Crystal & Space group & System & Functional & Result & experimental value \\
\hline
orthorhombic MgB & Cmcm & - & r²SCAN & D$_{calc}$ 2.38 g/cm³; cohesive energy E$_{c}$ 3.95 eV/atom; DOS at the Fermi level 0.199 per eV per atom & - \\
tetragonal Mn$_{5}$BeB$_{2}$ & I4/mcm & - & r²SCAN & K$_{0}$ 158 GPa & - \\
monoclinic VPt$_{2}$Sb$_{3}$ & Cm & - & r2SCAN+rVV10 & net magnetization 0.0 μB per atom & - \\
monoclinic MgSc$_{3}$GeN$_{5}$ & Pm & - & r²SCAN & formation enthalpy -1.5 eV/atom & - \\
Fr3ScF6 & Fm-3m & - & r²SCAN & formation enthalpy -3.5 eV/atom & - \\
rhombohedral Ru$_{4}$C & R$\bar{3}$m & - & r²SCAN & formation enthalpy 0.3 eV/atom & - \\
PbBr2 & Fm-3m & - & r²SCAN & formation enthalpy -1.0 eV/atom & PbBr2 (PbCl2 type, Pnma): formation enthalpy -66.2 kcal/mol (298 K) \\
rhombohedral TaNb$_{2}$O$_{5}$ & R$\bar{3}$m & - & r²SCAN & D$_{calc}$ 7.49 g/cm³; formation energy ΔE$_{cp}$ relative to the most competing phases 373 meV atom⁻¹; cohesive energy E$_{c}$ 6.73 eV/atom; DOS at the Fermi level 0.28 per eV per atom & - \\
Ti3VC4 & Cmmm & - & r²SCAN & net magnetization 0.0 μB per atom & - \\
tetragonal Hg$_{3}$BeS$_{4}$ & P4$_{2}$/mcm & - & r2SCAN+rVV10 & formation enthalpy -0.2 eV/atom & - \\
tetragonal AgHg$_{6}$AlTe$_{8}$ & P$\bar{4}$2m & start: HSE06 & G0W0@HSE06 with spin-orbit coupling & G₀W₀ margin of the topological class 0.17 eV; signed inversion gap at the G0W0 level (negative when bands are inverted) 0.17 eV & - \\
tetragonal Y$_{2}$ZrN$_{2}$S$_{2}$ & I4/mcm & - & r2SCAN+rVV10 & net magnetization 0.0 μB per atom & - \\
orthorhombic BaZrSe$_{3}$ & Pnma & (101) surface plane & r2SCAN+rVV10 & γ$_{surf}$ 0.6 J/m² & - \\
monoclinic Ni$_{3}$HfO$_{5}$ & Pc & - & r2SCAN+U & maximum local magnetic moment 1.66 μB; magnetization 0.00 T; min(E$_{non}$-FM) − E$_{FM}$ -91 meV per magnetic atom & - \\
trigonal MnIr$_{3}$Ga$_{2}$ & P$\bar{3}$m1 & (0001) surface plane & r²SCAN & γ$_{surf}$ 2.1 J/m² & - \\
tetragonal As$_{2}$O$_{3}$ & P$\bar{4}$2$_{1}$c & - & evGW0 from r2SCAN & minimum direct band gap (evGW0) 6.18 eV & As2O3 (monoclinic, P21/c): band gap 4.0 eV \\
Na3BaCrW2ReO12 & P2/c & - & r2SCAN+U & net magnetization 0.0 μB per atom & - \\
monoclinic CaNiScO$_{4}$ & P2$_{1}$/c & - & r2SCAN+U & D$_{calc}$ 4.53 g/cm³; formation energy ΔE$_{cp}$ relative to the most competing phases 44 meV atom⁻¹ & - \\
triclinic Mo$_{3}$BN$_{5}$ & P$\bar{1}$ & - & r²SCAN & average volume per atom 12 Å³/atom & - \\
orthorhombic Ga$_{3}$Br$_{5}$ & Cmcm & - & r2SCAN+rVV10 & net magnetization 0.0 μB per atom & - \\
cubic NaNd$_{2}$Ir$_{3}$O$_{11}$ & Pn$\bar{3}$ & - & r²SCAN & shear modulus G 49 GPa; Young's modulus 131 GPa & - \\
tetragonal PdPtZn$_{2}$ & P4/mmm & - & r²SCAN & D$_{calc}$ 12.79 g/cm³; formation energy ΔE$_{cp}$ relative to the most competing phases 7 meV atom⁻¹; cohesive energy E$_{c}$ 3.80 eV/atom; DOS at the Fermi level 0.21 per eV per atom & - \\
ReTiCa2O6 & P-1, No. 2 & - & r²SCAN & average volume per atom 11 Å³/atom & - \\
BeB9O13(OH)3 & P1 & - & HSE06 & calculated bandgap 8.7 eV & - \\
NaCl-type AgI & - & - & r²SCAN & K$_{0}$ 39 GPa & bulk modulus 26 GPa (B1, 298 K, high-pressure phase, extrapolated to zero pressure, Birch-Murnaghan fit with K0' assumed 5.4, high-pressure X-ray diffraction) \\
monoclinic SrCu$_{2}$F$_{6}$ & C2/c & - & r²SCAN & D$_{calc}$ 4.50 g/cm³; formation energy ΔE$_{cp}$ relative to the most competing phases 40 meV atom⁻¹; cohesive energy E$_{c}$ 4.26 eV/atom & - \\
monoclinic MoSe$_{3}$ & C2 & - & r2SCAN+rVV10 & average volume per atom 24 Å³/atom & - \\
cubic Fe$_{3}$Pd$_{4}$Al$_{8}$ & Pm$\bar{3}$m & - & r²SCAN & maximum local magnetic moment 2.16 μB; magnetization 0.07 T; magnitude of the spin polarization at the Fermi level 12 %; min(E$_{non}$-FM) − E$_{FM}$ -112 meV per magnetic atom & - \\
Sr2CoPdO4 & Pc & - & r2SCAN+U & average volume per atom 14 Å³/atom & - \\
RuOs2Ir & Amm2 & - & r²SCAN & calculated bandgap 0.0 eV & - \\
hexagonal La$_{2}$NiMnO$_{6}$ & P$\bar{6}$2c & - & r2SCAN+U & D$_{calc}$ 6.75 g/cm³; formation energy ΔE$_{cp}$ relative to the most competing phases 61 meV atom⁻¹ & - \\
triclinic La$_{2}$PdIrO$_{6}$ & P$\bar{1}$ & - & r²SCAN & average volume per atom 14 Å³/atom & - \\